Computed values

Compound & Symmetry & System & Method & Result \\
\hline
Ta2WTiC4 & I-4m2 & - & r2SCAN & heat of formation -0.64 eV atom⁻¹ \\
MnLaGe & P4/nmm, #129 & In at the Ge position (InGe), 1 in 8 & PBEsol & DOS within ~0.4 eV of EF 0.979 states/eV per atom; spin polarisation near the Fermi level -38.20 %; net spin magnetic moment per cell 14.63 μB; maximum spin magnetic moment on a single atom 2.132 μB \\
ScPbIO6 & P312 & neutral O vacancy, 27-atom cell & TASK & calculated largest energy gap near the Fermi level 2.869 eV; calculated occupied-unoccupied gap 2.869 eV \\
Sr2OTe & Cmcm, #63 & - & HSE06 & calculated E_gap 2.29 eV \\